Calculated properties

[r2SCAN+rVV10] initially clean Ge(100)-p(2×2) with buckled dimers after adsorption of 1.6 I atoms per nm², 1.28 nm² slab cell: mean Bader charge before the modification (surface Ge bonded to 1 I of the added atoms) = 0.07 e, mean Bader charge after the modification (surface Ge bonded to 1 I of the added atoms) = 0.25 e, mean length of the intact back bonds to Ge before the modification (surface Ge bonded to 1 I of the added atoms) = 2.499 Å, mean length of the intact back bonds to Ge after the modification (surface Ge bonded to 1 I of the added atoms) = 2.486 Å
[LAK on r2SCAN geometries] amorphous InGaZnO4 of low density (5.24 g/cm³), O atom (bonded to 4 In; 3.98 Å from the defect) at an O vacancy with one H 2.5 Å away (charge -1; as H on metal; the missing O was bonded to 2 In and 2 Zn; the metals nearest to the vacant site are In at 1.7 Å, Zn at 1.8 Å, In at 2.1 Å, Zn at 2.3 Å and Ga at 3.4 Å) (remark: such values missed their lab check; a learned potential made the glass; it may ionize in a larger cell; metals trap two of the electrons, and in HSE06 such forms are almost never as stable as charge +1): quadrupole coupling C_Q of ¹⁷O = -2.17 MHz